compound & space group & method & remark & net magnetic moment μ [μB/atom] \\
\hline
V$_{4}$BeC$_{4}$ & I4/m, #87 & DFT (PBEsol) & - & 0.00 \\
ScTi$_{4}$P$_{5}$ & Cmcm, #63 & r²SCAN+rVV10 & - & 0.00 \\
V$_{2}$NiCu & Pm, #6 & r2SCAN meta-GGA & - & 0.02 \\
SmPtGeBr$_{7}$ & Cmc2$_{1}$, #36 & r²SCAN+rVV10 & 4f moments left out & 0.00 \\
Be2InSi2N5 & R-3m & r2SCAN meta-GGA & - & 0.00 \\
Ti$_{4}$CO$_{2}$ & Cmmm, #65 & r²SCAN+rVV10 & - & 0.00 \\
Cu$_{3}$Nb$_{2}$N$_{3}$S & P1, #1 & r²SCAN+rVV10 & - & 0.00 \\
Ca4O3 & Pmmn & r2SCAN meta-GGA & - & 0.00 \\
SrNi$_{5}$ & Cmcm, #63 & r2SCAN meta-GGA & - & 0.47 \\
Nb$_{3}$O$_{2}$Br$_{2}$F$_{9}$ & P$\bar{1}$, #2 & rev-vdW-DF2 & - & 0.00 \\
CuPd$_{2}$F$_{6}$ & P2$_{1}$/c, #14 & r²SCAN+rVV10 & - & 0.00 \\
Ba$_{2}$RuO$_{6}$ & C2/m, #12 & r2SCAN meta-GGA & - & 0.34 \\
Mo$_{5}$P$_{3}$ & P6$_{3}$/mcm, #193 & r²SCAN+rVV10 & - & 0.00 \\
ZrMnRu$_{4}$Ga$_{4}$ & P4/mmm, #123 & r2SCAN meta-GGA & - & 0.00 \\
Zn$_{3}$Fe$_{2}$GeS$_{8}$ & Aem2, #39 & r2SCAN meta-GGA & - & 0.00 \\
Ir$_{2}$Au$_{3}$ & P2$_{1}$/c, #14 & r2SCAN meta-GGA & - & 0.00 \\
Sr$_{2}$Lu$_{2}$O$_{5}$ & Pbam, #55 & r2SCAN meta-GGA & - & 0.00 \\
Cr$_{2}$GeO$_{5}$ & P2$_{1}$/c, #14 & r²SCAN+U & - & 0.00 \\
ordered Mg$_{0.75}$Hg$_{0.25}$O & Pmn2$_{1}$, #31 & r2SCAN meta-GGA & - & 0.00 \\
ordered ThHf$_{0.5}$Zr$_{1.5}$Se$_{3}$S$_{3}$ & P$\bar{1}$, #2 & r²SCAN+rVV10 & - & 0.00 \\
InPaO$_{4}$ & P2$_{1}$2$_{1}$2, #18 & r2SCAN meta-GGA & - & 0.00 \\
Bi$_{3}$SbTe$_{6}$ & C2/m, #12 & HSE06+D3 & - & 0.00 \\
ZrRh$_{2}$Pt$_{5}$Al$_{4}$ & I4/mmm, #139 & r2SCAN meta-GGA & - & 0.00 \\
NiCoMoS$_{4}$ & I$\bar{4}$2d, #122 & r²SCAN+rVV10 & the magnetic order is undecided & 0.06 \\